DFT results

compound  space group  case  method  remark  result
LiMoIr6  P4/mmm, tetragonal  -  r²SCAN  -  calculated density 18.68 g/cm³; crystal binding energy relative to isolated atoms 6.49 eV per atom; N(E_F) 0.714 per eV per atom
ZnWN2  P63/mmc, hexagonal  temperature: 300  self-consistent phonons (a learned potential corrected by r2SCAN, on DFT's structure as the potential relaxed it when warm)  -  lowest static phonon frequency in the supercell at 300 K (SCPH, r2SCAN-corrected potential) 24 cm^-1; static frequency of the softest cell-doubling mode at 300 K (SCPH, r2SCAN-corrected potential) 24 cm^-1; lowest static optical phonon frequency at Γ (SCPH, r²SCAN-corrected potential, 300 K) 37 cm^-1; SCPH anharmonicity parameter σ at T = 300 K with an interatomic potential corrected to the r2SCAN level 0.16; volume at 300 K from SCPH with an r2SCAN-corrected machine-learned potential 10.03 Å3/atom; vibrational free energy at 300 K from SCPH with an r2SCAN-corrected potential 42.1 meV atom⁻¹
PtBe12  I4/mmm, tetragonal  -  r2SCAN+rVV10  -  formation energy -0.1 eV per atom
AsBrCl4  F-43m  -  rev-vdW-DF2  -  formation energy -0.3 eV per atom
Rb2Mo3O10  Pnma, orthorhombic  -  r²SCAN  without LO-TO splitting  top zone-centre optical mode 992 cm^-1
Hg2SnSe4  I-4, tetragonal  -  HSE06  -  computed direct band gap 0.88 eV
SrIn2  P63/mmc, hexagonal  -  r²SCAN  -  ρ_ph(300 K) along the most conductive axis 35.00 μΩ cm; ratio of the largest to the smallest principal resistivity 2.26; r2SCAN electron-phonon resistivity at 77 K in the Ziman approximation 8.76 μΩ cm; phonon-limited temperature coefficient of resistivity α (r2SCAN, 300 K) 0.345 % per K; Drude momentum relaxation time at T = 300 K calculated with r²SCAN 43.9 fs; Drude plasma frequency calculated with r2SCAN 1.61 eV
CsPd2P2  I4/mmm, tetragonal  wavelength: 633, thickness: 10  PBEsol, for the best-conducting or the mean polarisation  -  ħω_p of the lowest plasmon (most conductive polarisation or polarisation average) 1.76 eV
CsCu2Ti2Te8  Cm  -  r2SCAN+rVV10  -  V/N 31 Å3/atom
PbOs2O4N2  C2/m, monoclinic  -  r²SCAN  -  formation energy -0.6 eV per atom
Ba2ThSnO6  R-3, rhombohedral  -  DD-r2SCANH with spin-orbit coupling  -  smallest vertical gap relative to the band gap E_g, both from DD-r2SCANH 0.71 eV
KInTe2  I4/mcm, tetragonal  -  HSE06  -  computed direct band gap 1.99 eV